r²SCAN with HSE06 band edges run on M-YTaO₄, Y(Ta) defect (remark: further charges may be stable) finished: full width at half maximum of the emission band at 300 K for electron capture at charge -1 = 0.64 eV
r²SCAN with HSE06 band edges run on ScVO4 (Cmcm), F on O's site, site 8f at 0 0.24 0.04 (remark: further charges may be stable) finished: no. of unpaired e⁻ (charge +1) = 0.00, no. of unpaired e⁻ (charge 0) = 1
HSE06 run on Ga4 Sb2 Se1 Sn1 (I4̄2m), (101) slab, terminated by a half layer of Se over Ga, from the bulk band edges finished: electron affinity = 4.33 eV
r²SCAN+rVV10 run on As2 O3 (P2₁), (301̄) slab, terminated by O over O and AsO, from the bulk band edges finished: electron affinity = 2.67 eV